Simulation summary

When Cr3Si-type Mo3Pt is calculated with LDA (remark: doubtful: it includes the strain energy of another functional's geometry), the formation energy from the elements is -0.11 eV per atom.
When ordered TiGe0.5Si0.5 (Amm2) is calculated with PBEsol, the formation energy from the elements is -0.44 eV per atom.
When InGa2AsBi2 (I-4m2) is calculated with HSE06 (remark: doubtful: it includes the strain energy of another functional's geometry), the formation energy from the elements is -0.11 eV per atom.
When In2AlGaB2P6 (P1) is calculated with HSE06, the formation energy from the elements is -0.28 eV per atom.
When PdAl2 (P-62m) is calculated with HSE06 (remark: doubtful: it includes the strain energy of another functional's geometry), the formation energy from the elements is -0.70 eV per atom.
We ran HSE06 on SrBa2Zn2Ga2 (R-3m) (remark: doubtful: it includes the strain energy of another functional's geometry) and found that its formation energy from the elements is -0.33 eV per atom.
When IrInS (Pmn21) is calculated with PET-OMat-S (machine-learned potential), the formation energy from the elements is -0.27 eV per atom.
When Cu2GaAlSe4 (I-4) is calculated with PBEsol, the formation energy from the elements is -0.53 eV per atom.
When V2B (I4/mcm) is calculated with LAK (remark: doubtful: it includes the strain energy of another functional's geometry), the formation energy from the elements is -0.60 eV per atom.
We ran MS-B86bl on Zr2TiZn (P42/mmc) (remark: doubtful: it includes the strain energy of another functional's geometry) and found that its formation energy from the elements is -0.09 eV per atom.
We ran r²SCAN on Cd2Hg2Se3S (C2) and found that its formation energy from the elements is -0.51 eV per atom.
When Ta3NbW2Mo2 (Pmm2) is calculated with r²SCAN, the formation energy from the elements is -0.13 eV per atom.
When LuNiZn4 (P-6m2) is calculated with LDA, the formation energy from the elements is -0.35 eV per atom.
We ran AM05 on Nb2MnVPt4 (Cmmm) (remark: doubtful: it includes the strain energy of another functional's geometry) and found that its formation energy from the elements is -0.54 eV per atom.
When InGa2AlAs4 (I-4) is calculated with LDA, the formation energy from the elements is -0.33 eV per atom.
When Cs2SrSn2Se3S (Cm) is calculated with PET-MAD-S 1.6 (machine-learned potential), the formation energy from the elements is -1.27 eV per atom.
We ran MACE-MPA-0 (machine-learned potential) on CaPt3P (I4mm) and found that its formation energy from the elements is -0.87 eV per atom.
When AgCuCdSnSe4 (I-4) is calculated with rev-vdW-DF2 (remark: doubtful: it includes the strain energy of another functional's geometry), the formation energy from the elements is -0.31 eV per atom.
We ran r²SCAN on MgYIr4 (F-43m) and found that its formation energy from the elements is -0.59 eV per atom.
When TiCu2 (P6/mmm) is calculated with HSE06 (remark: doubtful: it includes the strain energy of another functional's geometry), the formation energy from the elements is -0.03 eV per atom.
We ran r2SCAN+D4 on Rb2SeCl4IBr (I4mm) (remark: doubtful: it includes the strain energy of another functional's geometry) and found that its formation energy from the elements is -1.27 eV per atom.
We ran r²SCAN on V2In2N (R-3m) and found that its formation energy from the elements is -0.53 eV per atom.
We ran BEEF-vdW on Hf2Sn2Te5S3 (P1) (remark: doubtful: it includes the strain energy of another functional's geometry) and found that its formation energy from the elements is -0.63 eV per atom.
We ran r2SCAN+D3(BJ) on Ba2GaSn (Amm2) (remark: doubtful: it includes the strain energy of another functional's geometry) and found that its formation energy from the elements is -0.67 eV per atom.